GFN1-xTB (tight binding) gives Ag_i^× in hcp silver (P6_3/mmc, no. 194) (36-atom supercell, referenced to the pure elements) (remark: doubtful) a defect formation energy of 3.29 eV.